Simulation summary

the reaction SiCl3F* → SiCl3* + F* on Ni-terminated δ-Ni2Si(100) (axes b < a < c) was studied in harmonic transition-state theory on r²SCAN+rVV10//rev-vdW-DF2 (remark: the same calculation in rev-vdW-DF2 missed its lab check on barriers; only an estimate, as no saddle converged), where its log10(k1/s⁻¹), forward step, T = 200 °C equals 1.4, its log10(k1/s⁻¹), forward step, T = 300 °C equals 3.4, its log10(k1/s⁻¹), forward step, T = 400 °C equals 4.8, its log10 of the reverse rate coefficient in s⁻¹ per surface site at 300 °C, for unit coverages of the reacting species equals 1.2 and its log10 of the reaction probability per incident gas molecule at 300 °C equals -4.2.
the surface reaction AlF2_ads → AlF_ads + F_ads on single-crystal Ir(111) was studied in harmonic transition-state theory on optB88-vdW//rev-vdW-DF2 (remark: the same calculation in rev-vdW-DF2 missed its lab check on barriers), where its log10(k1/s⁻¹), forward step, T = 200 °C equals -1.3, its log10(k1/s⁻¹), forward step, T = 300 °C equals 1.1, its log10(k1/s⁻¹), forward step, T = 400 °C equals 2.8 and its log10 of the reverse rate coefficient in s⁻¹ per surface site at 300 °C, for unit coverages of the reacting species equals 10.9.
the surface reaction Zn(C2H5)2(ads) + MoO2I2(ads) → Zn(C2H5)2I(ads) + MoO2I(ads) on Mo(110) was studied in harmonic transition-state theory on optB88-vdW//rev-vdW-DF2 (remark: the same calculation in rev-vdW-DF2 missed its lab check on barriers; only an estimate, as no saddle converged; a reactant or product has no intact minimum), where its lg(kf/s⁻¹) at 200 °C, site-normalised, unit coverages equals 0.9, its lg(kf/s⁻¹) at 300 °C, site-normalised, unit coverages equals 2.8 and its lg(kf/s⁻¹) at 400 °C, site-normalised, unit coverages equals 4.2.
the surface reaction Mo(OH)Cl(ads) → Mo(OH)(ads) + Cl(ads) on the Mo/N-terminated (001) plane of β-Mo2N was studied in harmonic transition-state theory on r²SCAN+rVV10//rev-vdW-DF2 (remark: the same calculation in rev-vdW-DF2 missed its lab check on barriers), where its log10(k1/s⁻¹), forward step, T = 200 °C equals 5.9, its log10(k1/s⁻¹), forward step, T = 300 °C equals 7.4, its log10(k1/s⁻¹), forward step, T = 400 °C equals 8.4 and its log10 of the reverse rate coefficient in s⁻¹ per surface site at 300 °C, for unit coverages of the reacting species equals 9.7.
Within harmonic transition-state theory on rev-vdW-DF2, the reaction cyclo[CCCH2CH2CCCH2CH]* + O* → cyclo[CCCH2CH2CCCHCH]* + OH* on Ru(0001) (remark: this method missed its lab check on barriers) is found to have a lg(kf/s⁻¹) at 200 °C, site-normalised, unit coverages of -2.1, a lg(kf/s⁻¹) at 300 °C, site-normalised, unit coverages of 0.6, a lg(kf/s⁻¹) at 400 °C, site-normalised, unit coverages of 2.5 and a log10 of the reverse rate coefficient in s⁻¹ per surface site at 300 °C, for unit coverages of the reacting species of 3.7.
the dissociation step *cyclo[CH(SiH2)CHCHCHCH] → *C5H5 + *SiH2 on MoSi2(10-11) (hexagonal, Si-terminated) was studied in harmonic transition-state theory on r²SCAN+rVV10//rev-vdW-DF2 (remark: the same calculation in rev-vdW-DF2 missed its lab check on barriers; no saddle was found on the path), where its log10(k1/s⁻¹), forward step, T = 200 °C equals 4.7, its log10(k1/s⁻¹), forward step, T = 300 °C equals 6.6, its log10(k1/s⁻¹), forward step, T = 400 °C equals 7.9 and its log10 of the reverse rate coefficient in s⁻¹ per surface site at 300 °C, for unit coverages of the reacting species equals 7.6.
Within harmonic transition-state theory on rev-vdW-DF2, *Ti(NH2)Br + *H → *Ti(NH2) + *HBr on the mixed N/Ti-terminated TiN(100) surface (remark: this method missed its lab check on barriers; freeing the products takes more than this barrier; a lower minimum lies just before the saddle; a reactant or product has no intact minimum) is found to have a lg(kf/s⁻¹) at 200 °C, site-normalised, unit coverages of -16.1, a lg(kf/s⁻¹) at 300 °C, site-normalised, unit coverages of -10.9 and a lg(kf/s⁻¹) at 400 °C, site-normalised, unit coverages of -7.3.
Within harmonic transition-state theory on rev-vdW-DF2, the reaction SiClI* → SiI* + Cl* on Si-terminated TaSi2(10-12) (remark: this method missed its lab check on barriers) is found to have a log10(k1/s⁻¹), forward step, T = 200 °C of 8.5, a log10(k1/s⁻¹), forward step, T = 300 °C of 9.2, a log10(k1/s⁻¹), forward step, T = 400 °C of 9.7 and a log10 of the reverse rate coefficient in s⁻¹ per surface site at 300 °C, for unit coverages of the reacting species of 3.3.
the surface reaction CH3NH_ads → CH3N_ads + H_ads on Ti5Si3(0001), Si/Ti termination was studied in harmonic transition-state theory on optB88-vdW//rev-vdW-DF2 (remark: the same calculation in rev-vdW-DF2 missed its lab check on barriers; the program warned about an electronic state), where its log10(k1/s⁻¹), forward step, T = 200 °C equals 10.3, its log10(k1/s⁻¹), forward step, T = 300 °C equals 10.8, its log10(k1/s⁻¹), forward step, T = 400 °C equals 11.2 and its log10 of the reverse rate coefficient in s⁻¹ per surface site at 300 °C, for unit coverages of the reacting species equals -6.4.
the reaction RhCp(CO)2* → Rh(cyclo[CCHCHCHCH])(CO)2* + H* on Si-terminated MnP-type RhSi(011) (axes b < a < c) was studied in harmonic transition-state theory on r²SCAN+rVV10//rev-vdW-DF2 (remark: the same calculation in rev-vdW-DF2 missed its lab check on barriers), where its log10(k1/s⁻¹), forward step, T = 200 °C equals -2.1, its log10(k1/s⁻¹), forward step, T = 300 °C equals 0.5, its log10(k1/s⁻¹), forward step, T = 400 °C equals 2.3, its log10 of the reverse rate coefficient in s⁻¹ per surface site at 300 °C, for unit coverages of the reacting species equals -4.3 and its log10 of the reaction probability per incident gas molecule at 300 °C equals 0.0.
AlH(CH3)2I_ads → AlH(CH3)2_ads + I_ads on aluminum-terminated theta-phase CuAl2(001) was studied in harmonic transition-state theory on RPBE//rev-vdW-DF2, where its log10(k1/s⁻¹), forward step, T = 200 °C equals 10.8, its log10(k1/s⁻¹), forward step, T = 300 °C equals 11.0, its log10(k1/s⁻¹), forward step, T = 400 °C equals 11.2 and its log10 of the reverse rate coefficient in s⁻¹ per surface site at 300 °C, for unit coverages of the reacting species equals 11.1.
the reaction Rh(acac)3* → Rh(acac)2* + acac* on Rh(211) (acac: acetylacetonate) was studied in harmonic transition-state theory on RPBE//rev-vdW-DF2 (remark: DFT didn't follow the whole path), where its log10(k1/s⁻¹), forward step, T = 200 °C equals -8.5, its log10(k1/s⁻¹), forward step, T = 300 °C equals -5.0, its log10(k1/s⁻¹), forward step, T = 400 °C equals -2.4, its log10 of the reverse rate coefficient in s⁻¹ per surface site at 300 °C, for unit coverages of the reacting species equals -18.1 and its log10 of the reaction probability per incident gas molecule at 300 °C equals -26.2.
Within harmonic transition-state theory on optB88-vdW//rev-vdW-DF2, H atom transfer from adsorbed NH2 to the Al-terminated Al3Ta(110) surface, leaving NH* (remark: the same calculation in rev-vdW-DF2 missed its lab check on barriers) is found to have a log10(k1/s⁻¹), forward step, T = 200 °C of -0.6, a log10(k1/s⁻¹), forward step, T = 300 °C of 1.8, a log10(k1/s⁻¹), forward step, T = 400 °C of 3.5 and a log10 of the reverse rate coefficient in s⁻¹ per surface site at 300 °C, for unit coverages of the reacting species of 3.2.
decomposition of adsorbed Al(C2H5)F to adsorbed AlF and adsorbed C2H5 on Al/Co-terminated CoAl(110) was studied in harmonic transition-state theory on r²SCAN+rVV10//rev-vdW-DF2 (remark: the same calculation in rev-vdW-DF2 missed its lab check on barriers; the slab's lower magnetic state isn't used), where its log10(k1/s⁻¹), forward step, T = 200 °C equals 11.1, its log10(k1/s⁻¹), forward step, T = 300 °C equals 11.2, its log10(k1/s⁻¹), forward step, T = 400 °C equals 11.3 and its log10 of the reverse rate coefficient in s⁻¹ per surface site at 300 °C, for unit coverages of the reacting species equals 7.4.
Within harmonic transition-state theory on rev-vdW-DF2, the surface reaction AlClI_ads → AlCl_ads + I_ads on IrAl(110), Al/Ir termination (remark: this method missed its lab check on barriers; DFT didn't follow the whole path) is found to have a log10(k1/s⁻¹), forward step, T = 200 °C of 10.5, a log10(k1/s⁻¹), forward step, T = 300 °C of 10.8, a log10(k1/s⁻¹), forward step, T = 400 °C of 11.0 and a log10 of the reverse rate coefficient in s⁻¹ per surface site at 300 °C, for unit coverages of the reacting species of 6.5.
Within harmonic transition-state theory on RPBE//rev-vdW-DF2, H atom transfer from adsorbed CH3OH to the Al-terminated Al3Ti(110) surface, leaving CH2OH* is found to have a log10(k1/s⁻¹), forward step, T = 200 °C of -5.5, a log10(k1/s⁻¹), forward step, T = 300 °C of -2.4, a log10(k1/s⁻¹), forward step, T = 400 °C of -0.2 and a log10 of the reaction probability per incident gas molecule at 300 °C of -16.7.
H atom transfer from adsorbed CH3NHCH2 to the Si-terminated CoSi2(111) surface, leaving CH3NHCH* was studied in harmonic transition-state theory on rev-vdW-DF2 (remark: this method missed its lab check on barriers), where its log10(k1/s⁻¹), forward step, T = 200 °C equals 9.3, its log10(k1/s⁻¹), forward step, T = 300 °C equals 10.1, its log10(k1/s⁻¹), forward step, T = 400 °C equals 10.7 and its log10 of the reverse rate coefficient in s⁻¹ per surface site at 300 °C, for unit coverages of the reacting species equals 10.2.
Within harmonic transition-state theory on optB88-vdW//rev-vdW-DF2, the reaction CH2CHCHC* → CHCHCHC* + H* on Al-terminated RuAl(100) (remark: the same calculation in rev-vdW-DF2 missed its lab check on barriers) is found to have a log10(k1/s⁻¹), forward step, T = 200 °C of 1.2, a log10(k1/s⁻¹), forward step, T = 300 °C of 3.3, a log10(k1/s⁻¹), forward step, T = 400 °C of 4.8 and a log10 of the reverse rate coefficient in s⁻¹ per surface site at 300 °C, for unit coverages of the reacting species of 5.9.
Within harmonic transition-state theory on rev-vdW-DF2, iodine transfer from adsorbed SiIOC(CH3)(CHC(CH3)(O)) to the Ru/Si-terminated (110) surface of CsCl-structured RuSi (forming SiOC(CH3)(CHC(CH3)(O))* + I*) (remark: this method missed its lab check on barriers) is found to have a log10(k1/s⁻¹), forward step, T = 200 °C of 9.1, a log10(k1/s⁻¹), forward step, T = 300 °C of 9.5, a log10(k1/s⁻¹), forward step, T = 400 °C of 9.8 and a log10 of the reverse rate coefficient in s⁻¹ per surface site at 300 °C, for unit coverages of the reacting species of 8.5.
the CH3C(O)NCH2 + O → CH3C(O)NCH + OH reaction with all species adsorbed on Co(0001) was studied in harmonic transition-state theory on optB88-vdW//rev-vdW-DF2 (remark: the same calculation in rev-vdW-DF2 missed its lab check on barriers), where its lg(kf/s⁻¹) at 200 °C, site-normalised, unit coverages equals 1.6, its lg(kf/s⁻¹) at 300 °C, site-normalised, unit coverages equals 3.7, its lg(kf/s⁻¹) at 400 °C, site-normalised, unit coverages equals 5.1 and its log10 of the reverse rate coefficient in s⁻¹ per surface site at 300 °C, for unit coverages of the reacting species equals 5.7.
the dehydrogenation of HCOOH* to HCOO* by adsorbed N,N'-dimethylacetamidinate to form the adsorbed amidine on Ni(111) (HMe-amd: N,N'-dimethylacetamidine, Me-amd: N,N'-dimethylacetamidinate) was studied in harmonic transition-state theory on r²SCAN+rVV10//rev-vdW-DF2 (remark: the same calculation in rev-vdW-DF2 missed its lab check on barriers), where its lg(kf/s⁻¹) at 200 °C, site-normalised, unit coverages equals 7.7, its lg(kf/s⁻¹) at 300 °C, site-normalised, unit coverages equals 8.4, its lg(kf/s⁻¹) at 400 °C, site-normalised, unit coverages equals 8.9 and its log10 of the reverse rate coefficient in s⁻¹ per surface site at 300 °C, for unit coverages of the reacting species equals 5.9.
the reaction N2* → 2 N* on Ni/Si-terminated NiSi(010) (axes b < a < c) was studied in harmonic transition-state theory on optB88-vdW//rev-vdW-DF2 (remark: the same calculation in rev-vdW-DF2 missed its lab check on barriers; a much lower path may exist), where its log10(k1/s⁻¹), forward step, T = 200 °C equals -4.3, its log10(k1/s⁻¹), forward step, T = 300 °C equals -1.6, its log10(k1/s⁻¹), forward step, T = 400 °C equals 0.4, its log10 of the reverse rate coefficient in s⁻¹ per surface site at 300 °C, for unit coverages of the reacting species equals -15.8 and its log10 of the reaction probability per incident gas molecule at 300 °C equals -14.1.
Within harmonic transition-state theory on RPBE//rev-vdW-DF2, RhCl(CO)2* + Al* → AlCl* + Rh(CO)2* on RhAl(110) (mixed Al/Rh termination) (remark: close to its periodic image, so may depend on the cell's size) is found to have a lg(kf/s⁻¹) at 200 °C, site-normalised, unit coverages of 11.2, a lg(kf/s⁻¹) at 300 °C, site-normalised, unit coverages of 11.6, a lg(kf/s⁻¹) at 400 °C, site-normalised, unit coverages of 11.9 and a log10 of the reverse rate coefficient in s⁻¹ per surface site at 300 °C, for unit coverages of the reacting species of -5.9.
Within harmonic transition-state theory on optB88-vdW//rev-vdW-DF2, the ALD surface step NH3* + F* → NH2* + HF* on the Al-terminated γ-TiAl(110) slab (remark: the same calculation in rev-vdW-DF2 missed its lab check on barriers; a lower minimum lies just before the saddle) is found to have a lg(kf/s⁻¹) at 200 °C, site-normalised, unit coverages of -3.4, a lg(kf/s⁻¹) at 300 °C, site-normalised, unit coverages of -0.6 and a lg(kf/s⁻¹) at 400 °C, site-normalised, unit coverages of 1.4.
SiClCH2CHCH2(ads) → CH2CHCH2(ads) + SiCl(ads) on PtSi(011) with Si termination, axes b < a < c was studied in harmonic transition-state theory on optB88-vdW//rev-vdW-DF2 (remark: the same calculation in rev-vdW-DF2 missed its lab check on barriers; the barrier may be far too high, as the path may not begin at the reactant's lowest pose), where its log10(k1/s⁻¹), forward step, T = 200 °C equals 7.7, its log10(k1/s⁻¹), forward step, T = 300 °C equals 8.8, its log10(k1/s⁻¹), forward step, T = 400 °C equals 9.6 and its log10 of the reverse rate coefficient in s⁻¹ per surface site at 300 °C, for unit coverages of the reacting species equals 11.1.